Q: What does r²SCAN give for BaC in I41/amd?
A: The density is 3.71 g cm⁻³, the cohesive energy of the solid is 4.89 eV atom⁻¹ and the DOS(EF) is 0.541 per eV per atom.